C6H8I4Hg2N2 [P-1], at 2 GPa / HSE06+D3 / theoretical minimum vertical band gap 2.976 eV
PbTiO3 [Amm2] / MGGAC / theoretical minimum vertical band gap 2.558 eV